Simulation summary

Fe$_2$YB$_2$ in I4/mmm, #139 | r2SCAN | mean atomic volume: 11.9 Å³/atom